At the rigid-ion Morse (force field) level, BaSrZr2O6 (space group Amm2) (under biaxial strain of +1.5% in the (001) plane) (remark: doubtful) shows a volume per atom of 14.9 Å³/atom.
At the PET-OMAD-S+D3(BJ) (machine-learned potential) level, ordered In0.5Ga1.5O3 (space group R3) (under biaxial strain of +3% in the (0001) plane) shows a volume per atom of 10.6 Å³/atom.
According to PET-OMat-S (machine-learned potential), ordered Sc0.6In0.4N (space group R-3m) has a volume per atom of 12.1 Å³/atom.
At the PET-MAD-S 1.6+D3(BJ) (machine-learned potential) level, Mg2GeSiN4 (space group Pc) (ε_[100] = -1.6%, uniaxial) shows a volume per atom of 11.0 Å³/atom.